DFT results

Cu2GaAlSe4 (I-42m, No. 121) by rMS-RPBEl → electron effective mass 0.08 m_e
CsKLiBi (R3m, No. 160) by SCAN+rVV10 (remark: doubtful: the gap is so narrow that the bands may be inverted) → electron effective mass 0.09 m_e
Fr2CsHF2 (C2/m, No. 12) by r²SCAN → electron effective mass 0.42 m_e
Al5P2AsSb2 (R3m, No. 160) by r²SCAN → electron effective mass 0.36 m_e
AgMgSbO4 (I-4) by PBEsol+D3(BJ) → electron effective mass 0.37 m_e
FrCu3S2 (P-3m1) by BLYP+D4+SOC (remark: doubtful) → electron effective mass 0.48 m_e
LuWN3 (R3c, No. 161) by MVS → electron effective mass 0.57 m_e
RbK2NaBr4 (P2/m, No. 10) by rev-vdW-DF2 → electron effective mass 0.36 m_e
Pb2HgSSe2 (P3m1, No. 156) by r2SCAN+SOC → electron effective mass 0.15 m_e
MgZnSe2 (Pmn21, No. 31) by TPSS → electron effective mass 0.17 m_e
ScInSSe (R3m, No. 160) by optB88-vdW (remark: doubtful: the gap is so narrow that the bands may be inverted) → electron effective mass 0.41 m_e
RbICl2 (P63/mmc) by r2SCAN+SOC → electron effective mass 1.08 m_e
Rb2NaIrCl6 (Fm-3m, No. 225) by mBJ → electron effective mass 1.01 m_e
NaIH6 (R-3m, No. 166) by PBEsol+SOC (remark: doubtful) → electron effective mass 0.30 m_e
KIBr (C2/m, No. 12) by r²SCAN → electron effective mass 0.98 m_e
LiScAuAl (F-43m, No. 216) by MS2 → electron effective mass 0.73 m_e